Simulation summary

monoclinic Tb₃Co₂Ge₄ in C2/m / r2SCAN meta-GGA (remark: 4f moments left out) / largest atomic moment 1.22 μB / magnetisation 0.00 T / size of the spin polarisation at Fermi level 0.00 % / lead of parallel spins over the best other order -24 meV per magnetic atom
Ba7SrCr8F40 in P1 / r²SCAN+U / shear modulus 25 GPa / Young's modulus 65 GPa
TiTa2C3 in Immm, (103) surface / r2SCAN meta-GGA / adsorption energy of whole H2 in r2SCAN -0.13 eV
SrCa5O6 in P-3m1 / G₀W₀@r²SCAN (with r²SCAN's spin-orbit coupling added) / calculated least direct gap by G0W0 with spin-orbit coupling 6.47 eV / calculated excess of the least direct gap over the band gap by G0W0 with spin-orbit coupling 0.38 eV
rhombohedral ordered YSe₀.₅S₀.₅ in R3m / r2SCAN meta-GGA / magnetic moment 0.0 μB per atom
tetragonal ordered Ba₀.₉Ca₀.₁WO₄ in I4̄, NM calculation / B3LYP / formation energy -2.9 eV per atom
Pb5Bi2S8 in P-3m1, (0001) surface / r2SCAN meta-GGA / ionization energy 6.0 eV
tetragonal Sr₂AlCrAsO₃ in P4/nmm / r2SCAN meta-GGA / density 5.22 g/cm³ / energy above competing phases 11 meV/atom / cohesive energy 5.19 eV/atom / states at Fermi level 0.14 per eV per atom
Mg2IrGa3 in Cmcm, (110) surface / r2SCAN meta-GGA / surface energy 0.7 J/m²
monoclinic Lu₄Al₂O₉ / HSE06 hybrid DFT / calculated least direct gap 5.79 eV / calculated band gap with spin-orbit coupling 5.76 eV
monoclinic ScGeTe₃ in P2₁/m / r²SCAN+rVV10 / shear modulus 10 GPa / Young's modulus 28 GPa
rhombohedral RbPO₂NH in R3̄ / r2SCAN meta-GGA / formation energy -1.7 eV per atom
monoclinic LiTi₄N₅ in C2/m / r2SCAN meta-GGA / bulk modulus 253 GPa
rhombohedral Bi₂Ge₃Se₆ in R3m / r²SCAN+rVV10 / density 6.52 g/cm³ / energy above competing phases 78 meV/atom / cohesive energy 3.30 eV/atom / states at Fermi level 0.16 per eV per atom
orthorhombic Sc₄As₃Te in Cmmm / r2SCAN meta-GGA / bulk modulus 86 GPa
tetragonal ordered InAs₀.₅P₀.₅ in P4̄m2 / r²SCANh / calculated band gap 1.0 eV
(013) orthorhombic WPt₂ surface in Immm / RPBE / work function 5.1 eV
Mg16TeS15 in I-43m / r²SCANh / magnetic moment 0.0 μB per atom
orthorhombic ordered GeTe₀.₅Se₀.₅ in Pmc2₁ / r²SCAN+D4 / volume 26 Å³ per atom
(010) orthorhombic BaGd₂NiO₅ surface in Immm / r²SCAN+U+rVV10 / ionization energy 5.5 eV
cubic Mo₃Zn₂N in P4₁32, oxygen in an interstitial position (Oᵢ) / revTPSS / binding energy of one added O atom 0.34 eV / volume that one added O atom takes up 11.0 Å³ / change of the cell's net moment with one O atom added 0.00 μB
(0001) rhombohedral Sc₂MgO surface in R3̄m / r²SCAN+rVV10 / surface energy 1.4 J/m²
Hg3ZnTe4 in I-42m / HSEsol / magnetic moment 0.0 μB per atom
tetragonal Ni₅Ga₂Sb in I4/mmm / r2SCAN meta-GGA / density 9.37 g/cm³ / energy above competing phases 93 meV/atom / cohesive energy 4.16 eV/atom / states at Fermi level 0.46 per eV per atom
cubic ordered In₀.₈₇₅Al₀.₁₂₅Sb in F4̄3m / r²SCAN+rVV10 / magnetic moment 0.0 μB per atom
(213̄0) hexagonal Nb₃Se₃S surface in P6₃/m / r²SCAN+rVV10 / surface energy 1.0 J/m²
trigonal Fe₆Ga₂Al in P3̄m1 / r2SCAN meta-GGA / shear modulus 44 GPa / Young's modulus 121 GPa
monoclinic LaWN₃ in C2/c / r2SCAN meta-GGA / density 7.30 g/cm³ / energy above competing phases 37 meV/atom / cohesive energy 6.43 eV/atom
two-layer pseudowollastonite (CaSiO3) in C2/c, (10-1) surface / r2SCAN meta-GGA / semilocal electron affinity 2.27 eV / semilocal ionisation energy 7.72 eV
triclinic Bi₇MoSi₈O₂₈ in P1 / r2SCAN meta-GGA / bulk modulus 94 GPa
tetragonal Nb₂MoB₂ in P4/mbm / DFT (PBEsol) / shear modulus 197 GPa / Young's modulus 480 GPa
(110) Heusler Ni₂ZrAl surface, NM calculation / r2SCAN meta-GGA / work function 3.9 eV